Computed values

With PET-MAD-S 1.6 (machine-learned potential), we obtain for Pb substituting for Nb in NbPt2 in Immm (1 in 9) a substitution energy of 2.58 eV. Calculations on a niobium-on-vanadium substitution in intermetallic Ti2VMo5 in No. 139 (1 in 4) with HSE06 hybrid DFT yield a substitution energy of -0.13 eV. Calculations on Cd substituting for Pd in Sc4PdNi2Cu in R-3m (1 in 4) with r2SCAN+SOC (remark: doubtful: it includes the strain energy of another functional's geometry) yield a substitution energy of 1.63 eV. Calculations on a tin-on-silicon substitution in ordered ZrGe1.5Si0.5N4 in No. 160 (1 in 4) with DFT (PBEsol) yield a substitution energy of 1.95 eV. With r2SCAN meta-GGA, we obtain for a gold-on-mercury substitution in As1 Hg1 S3 Tl1 in No. 64 (1 in 4) (remark: doubtful) a substitution energy of 1.02 eV. Calculations on an antimony-on-bismuth substitution in double perovskite Bi2MnNiO6 in No. 14 (1 in 8) with r2SCAN+rVV10 yield a substitution energy of 0.50 eV. Calculations on a silver-on-copper substitution in intermetallic MgCu4In in No. 216 (1 in 16) with DFT (PBEsol) yield a substitution energy of 0.31 eV. Calculations on a lithium-on-magnesium substitution in MgCdZn4O6 (magnesium cadmium zinc oxide) in No. 6 (1 in 4) with r2SCAN+D3(BJ)-ATM yield a substitution energy of 3.25 eV. With r2SCAN meta-GGA, we obtain for a molybdenum-on-tungsten substitution in bismuth tungstate in No. 41 (1 in 4) (remark: doubtful: two programs disagree under PBEsol) a substitution energy of 0.92 eV. Calculations on a tin-on-germanium substitution in stannite-type Cu2ZnGeTe4 (1 in 4) with r2SCAN meta-GGA yield a substitution energy of -0.32 eV. Calculations on Sb substituting for S (site 1 of 7) in Mo2V2S7Se in P1 (1 in 14) with r2SCAN+D3(BJ) yield a substitution energy of 2.28 eV. Calculations on a platinum-on-aluminum substitution (site 1 of 3) in h-TiAl2 (1 in 24) with HSE06 hybrid DFT yield a substitution energy of -1.67 eV.